Computed values

- SnGaMg2Sr2 in Pmc2_1, no. 26: SCAN+rVV10 mean density of states in a window of roughly ±0.4 eV centred on EF 0.470 states/eV per atom